Simulation summary

| Crystal | Symmetry | Case | Theory | Remark | Result |
|---|---|---|---|---|---|
| clean NiAl(110) surface | - | HfCl4 adsorbed on a full inhibitor layer of aniline (bound by aniline → C6H6N* + ½ H2; 4.3 per nm²), slab cell with a surface area of 0.92 nm² | transition-state theory on optB88-vdW//r²SCAN+rVV10 | not checked against measurements; with estimated vibrations | log10 of the rate constant of molecular desorption in s⁻¹ (150 °C) 11.8; log10 of the rate constant of molecular desorption in s⁻¹ (250 °C) 12.7 |
| elementary step SiHF3* + * → SiF3* + H* on C54-TiSi2(111) with Si termination | - | - | RPBE//rev-vdW-DF2 | a pose with a barely broken bond is lower; DFT didn't follow the whole path | activation barrier from the adsorbed reactant 0.58 eV |
| gaseous Ta(OMe)2⁺ | - | triplet, cation of: dimethoxotantalum | PBE0-D3(BJ)//ωB97X-D3(BJ) | the singlet is spin-contaminated, so the true gap may differ much; a ground state's spin is unsure | electronic energy of the singlet relative to the triplet 0.04 eV |
| HNEtMe adsorbed on bare CoSi2(111), ending in a Si-Co-Si trilayer | - | 0.91 intact molecules per nm² | vdW-DF2 | - | shortest bond from adsorbate N to surface Si 2.10 Å |
| wurtzite GaN | P63mc | potassium-on-gallium substitution, most favourable atomic arrangement for each defect charge | DD-r²SCAN | not checked against measurements | lowest principal value of the elastic dipole (positive if it expands the crystal) (charge -2, Fermi level at the valence band top) 19.8 eV; middle principal value of the elastic dipole (positive if it expands the crystal) (charge -2, Fermi level at the valence band top) 19.8 eV; highest principal value of the elastic dipole (positive if it expands the crystal) (charge -2, Fermi level at the valence band top) 21.6 eV |
| Rh(111) with adsorbed CH3CH(CH3)O | - | - | RPBE//rev-vdW-DF2 | the same calculation in rev-vdW-DF2 missed its lab check | formation energy (against CH4(g), H2O(g) and H2(g)) 3.03 eV |
| monoclinic HfO2 | P21/c | Pd on Hf's site | DD-RSH-CAM | - | zero phonon line (electron capture at charge -1) 3.69 eV; relaxation energy (electron capture at charge -1) 1.99 eV; mean phonon energy (electron capture at charge -1) 49 meV; classical barrier to nonradiative capture (electron capture at charge -1) 0.36 eV; emission peak if radiative (electron capture at charge -1) 1.70 eV; emission width at 300 K (electron capture at charge -1) 0.85 eV |
| gas-phase dissociation AlMe2(AsH3) → AlMe2 + AsH3 | - | - | r²SCAN-D4//ωB97X-D3(BJ) | not checked against measurements | bond dissociation energy at 0 K 0.37 eV |
| breaking of the silicon-silicon bond in Si(SiH3)F2-SiH3 (a molecular model of silicon) by HF under aqueous conditions | - | with 4 extra explicit water molecules and 1 M etchant, via an associative route | ωB97M-V/SMD//B3LYP-D4 | this method missed its lab check | Gibbs energy of the reactant complex relative to the separated reactants (25 °C) 22.9 kJ/mol; Gibbs energy of the first transition state relative to the separated reactants (Si-F forms and H transfer, 25 °C) 24.6 kJ/mol; Gibbs energy of the intermediate relative to the separated reactants (adduct, 25 °C) 12.3 kJ/mol; Gibbs energy of the second transition state relative to the separated reactants (Si-Si breaks and 2 H transfers, 25 °C) 64.0 kJ/mol; Gibbs energy of the product complex relative to the separated reactants (25 °C) -104.9 kJ/mol |
| hcp Ca | P63/mmc | monocrystalline, zero surface specularity, mean over crystallographic orientations | r²SCAN + a Boltzmann size-effect model | - | thin-film resistivity at 295 K (5 nm thick) 23.9 μΩ cm; thin-film resistivity at 295 K (10 nm thick) 16.7 μΩ cm; thin-film resistivity at 295 K (20 nm thick) 12.6 μΩ cm; thin-film resistivity at 295 K (50 nm thick) 9.89 μΩ cm |
| AlMe2(OiPr) adsorbed on Si0.5Ge0.5(100)-(2×1), with one H on each dimer atom | - | 0.82 intact molecules per nm² | ωB97M-V//r²SCAN+rVV10 | not checked against measurements; one random arrangement of the alloy; counts from the monomer, though the vapour can be largely dimers; at best metastable, as a reacted form is lower in r2SCAN+rVV10 | adsorption energy (negative if bound) -0.67 eV |
| isolated system of one neutral mercury atom and one neutral thallium atom | - | state: lowest found, ratio: interaction energy / unscreened nuclear repulsion energy | scalar-relativistic r²SCAN | not checked against measurements; lacks spin-orbit coupling, which matters here | screening function (1.2 Å apart) 0.00222; screening function (1.3 Å apart) 0.00160; screening function (1.4 Å apart) 0.00113; screening function (1.5 Å apart) 0.000805; screening function (1.6 Å apart) 0.000564; screening function (1.8 Å apart) 0.000269 |